According to r2SCAN+rVV10, C$_{16}$H$_9$F$_4$IN$_4$O in P$\bar{1}$ has an absolute value of eQV_zz/h at the iodine nucleus of 2168 MHz and a maximum iodine nuclear quadrupole resonance (NQR) frequency of 650 MHz.
At the r2SCAN level, ScMg$_4$Zr in Pmmm shows a V/N of 22.8 Å3/atom.
According to r2SCAN+U+rVV10, Suzuki-phase Na$_6$MnBr$_8$ has a mean atomic spin moment of manganese including its induced spin density of 5 μB.
At the r2SCAN level, RaF$_4$ in R$\bar{3}$m shows a m$_e$* of 3.00 mₑ.
According to r2SCAN, YCu$_3$Al$_2$ in P6/mmm has an Y 4d PDOS per atom integrated over occupied states of 2.3, an occupied Y 4d band center relative to the Fermi level of -2.20 eV, a Cu 3d PDOS per atom integrated over occupied states of 9.7, an occupied Cu 3d band center relative to the Fermi level of -3.44 eV, an Al 3p PDOS per atom integrated over occupied states of 2.6 and an occupied Al 3p band center relative to the Fermi level of -3.31 eV.
According to r2SCAN, BaYRh4 in F-43m has a λ at the reflectance dip of 480 nm and a R at the reflectance dip of 47 %.
According to HSE06, K$_2$PbCoCl$_6$ in P$\bar{1}$ has a theoretical smallest direct gap of 3.82 eV and a theoretical E$_{gap}$ with SO coupling of 3.64 eV.
At the r2SCAN+U+rVV10 level, K$_2$CoCl$_4$ in P2$_1$/m shows an electron effective mass m$_e$* at 3° from c of 27 mₑ.
According to r2SCAN, ScGaGe in Cmmm has an imaginary part of the interband dielectric function at 0.5 eV of 72, an imaginary part of the interband dielectric function at 0.75 eV of 62, an imaginary part of the interband dielectric function at 1 eV of 51, an imaginary part of the interband dielectric function at 1.25 eV of 37, an imaginary part of the interband dielectric function at 1.5 eV of 27 and an imaginary part of the interband dielectric function at 2 eV of 22.
According to r2SCAN, MgPd$_5$In$_4$ in P4/mmm has an imaginary part of the interband dielectric function at 0.5 eV of 45, an imaginary part of the interband dielectric function at 0.75 eV of 17, an imaginary part of the interband dielectric function at 1 eV of 6.2, an imaginary part of the interband dielectric function at 1.25 eV of 3.0, an imaginary part of the interband dielectric function at 1.5 eV of 1.8 and an imaginary part of the interband dielectric function at 2 eV of 3.9.
At the r2SCAN level, Rb$_6$RhF$_{12}$ in P$\bar{1}$ shows a formation energy of -2.39 eV per atom.
According to r2SCAN+rVV10, Cs$_2$H$_2$Te in C2/c has a Cs 5p PDOS per atom integrated over occupied states of 6.0, a barycentre of the filled part of the Cs 5p band referenced to the valence band edge E$_v$ of -8.54 eV, a H 1s PDOS per atom integrated over occupied states of 1.0, a barycentre of the filled part of the H 1s band referenced to the valence band edge E$_v$ of -7.28 eV, a Te 5s PDOS per atom integrated over occupied states of 1.8 and a barycentre of the filled part of the Te 5s band referenced to the valence band edge E$_v$ of -8.78 eV.
According to r2SCAN, NiPt in Pm has a bulk resistivity times mean free path along the axis where the product is largest of 15.4 ×10⁻¹⁶ Ω m² and a current spin polarization of 44 %.
At the r2SCAN level, HfZrRuIr in F$\bar{4}$3m shows a mean Bader charge on hafnium atoms of 1.65 e, a mean Bader charge on zirconium atoms of 1.66 e, a mean Bader charge on ruthenium atoms of -1.28 e and a mean Bader charge on iridium atoms of -2.04 e.
According to r2SCAN, Zr$_6$PtBi$_2$ in P$\bar{6}$2m has an imaginary part of the interband dielectric function at 3 eV of 13 and an imaginary part of the interband dielectric function at 5 eV of 9.9.
According to r2SCAN, CaMg$_3$Au in P2$_1$/m has a bare Drude plasma energy of 4.82 eV, a smallest principal value of unscreened ħω_p of 4.13 eV, a lowest plasmon energy ħω_pl of 9.59 eV, a −ε$_1$/ε$_2$ at 633 nm of 1.1, a solar absorptance α$_s$ (opaque) of 23 % and a T$_{vis}$ of a 10 nm film of 31 %.
According to r2SCAN, Ba$_4$PaRu$_3$O$_{12}$ in Cm has a hole effective mass along b of 2.3 mₑ, a hole mass 6° off the c-axis of 9.6 mₑ and a hole effective mass at 6° from the normal to the bc plane of 32 mₑ.
According to r2SCAN, Ni$_5$PdB$_2$ in Immm (remark: metallic, and in good metals electrons carry most of the heat) has a K/μ of 2.94, a longitudinal speed of sound of 6.06 km/s, a speed of sound (transverse waves) of 2.93 km/s, a mean sound velocity v$_m$ of 3.29 km/s, a characteristic Debye temperature Θ of 453 K and a minimum phonon thermal conductivity of 1.4 W m-1 K-1.
According to r2SCAN+rVV10, C10H20Br2GeS4 in P2/c has a formation energy of -0.16 eV per atom.
At the r2SCAN level, Sr2Ir4Ga3Ge in P-4m2 shows an imaginary part of the interband dielectric function at 3 eV of 10 and an imaginary part of the interband dielectric function at 5 eV of 5.0.
According to r2SCAN+rVV10, Ag$_2$GeF$_8$ in C2/m has an average QTAIM atomic volume of Ag of 15.2 Å³, an average QTAIM atomic volume of Ge of 5.4 Å³ and an average QTAIM atomic volume of F of 13.2 Å³.
At the r2SCAN level, Y$_2$NiSb in Pnma shows a Ni local moment of 0.10 μB.
According to r2SCAN, La2ScS3 in P-3m1 has an imaginary part of the interband dielectric function at 0.5 eV of 42, an imaginary part of the interband dielectric function at 0.75 eV of 9.2, an imaginary part of the interband dielectric function at 1 eV of 4.0, an imaginary part of the interband dielectric function at 1.25 eV of 2.7, an imaginary part of the interband dielectric function at 1.5 eV of 2.5 and an imaginary part of the interband dielectric function at 2 eV of 2.2.
According to r2SCAN, Sc$_3$Pd$_7$Si$_4$ in C2/m has a real part of the dielectric constant at a wavelength of 633 nm of 1.7 and an optical dielectric constant (imaginary part, 633 nm) of 20.
According to r2SCAN, YMoN3 in P21/m has a hole mass 9° off the c-axis of 0.45 mₑ, a hole effective mass along b of 1.2 mₑ and a hole effective mass at 9° from the normal to the bc plane of 5.2 mₑ.
According to r2SCAN, Y$_2$Pd$_3$PtSi$_4$ in P$\bar{4}$m2 has an Y 4d PDOS per atom integrated over occupied states of 2.1, an occupied Y 4d band center relative to the Fermi level of -2.69 eV, a Pd 4d PDOS per atom integrated over occupied states of 9.2, an occupied Pd 4d band center relative to the Fermi level of -4.47 eV, a Pt 5d PDOS per atom integrated over occupied states of 9.0 and an occupied Pt 5d band center relative to the Fermi level of -4.28 eV.
At the r2SCAN+U level, MgMnP$_4$O$_{12}$ in C2/c shows a G-modulus of 39.7 GPa, a modulus of elasticity in tension of 98.8 GPa, a Poisson coefficient of 0.25, a crystallographic density D$_x$ of 2.97 g/cm^3, a B of 63.0 GPa and an A$_U$ of 0.59.
According to r2SCAN, CaGeO$_3$ in C2/c has a K/μ of 2.30, a longitudinal speed of sound of 6.13 km/s, a speed of sound (transverse waves) of 3.21 km/s, a mean sound velocity v$_m$ of 3.59 km/s, a characteristic Debye temperature Θ of 450 K and a minimum phonon thermal conductivity of 1.2 W m-1 K-1. Measurements on CaGeO3 (perovskite, Pnma) find a longitudinal speed of sound of 8.15 km/s (isotropic aggregate value) and a transverse speed of sound of 4.59 km/s (isotropic aggregate value).
At the r2SCAN level, TiRuAs in Ima2 shows an elastic stiffness C44 of 84.7 GPa, an elastic stiffness C55 of 63.7 GPa and an elastic stiffness C66 of 84.0 GPa.
According to r2SCAN, K$_2$Au(HF$_2$)F$_4$ in P$\bar{1}$ has a K 3p PDOS per atom integrated over occupied states of 6.0, a barycentre of the filled part of the K 3p band referenced to the valence band edge E$_v$ of -9.84 eV, an Au 5d PDOS per atom integrated over occupied states of 8.6, a barycentre of the filled part of the Au 5d band referenced to the valence band edge E$_v$ of -2.46 eV, a H 1s PDOS per atom integrated over occupied states of 0.3 and a barycentre of the filled part of the H 1s band referenced to the valence band edge E$_v$ of -4.96 eV.
At the r2SCAN level, Ti6P2N in C2/m shows an imaginary part of the interband dielectric function at 0.5 eV of 66, an imaginary part of the interband dielectric function at 0.75 eV of 36, an imaginary part of the interband dielectric function at 1 eV of 29, an imaginary part of the interband dielectric function at 1.25 eV of 24, an imaginary part of the interband dielectric function at 1.5 eV of 25 and an imaginary part of the interband dielectric function at 2 eV of 23.
At the r2SCAN+rVV10 level, LaPdSb in P6$_3$/mmc shows an imaginary part of the interband dielectric function at 3 eV of 14 and an imaginary part of the interband dielectric function at 5 eV of 8.7.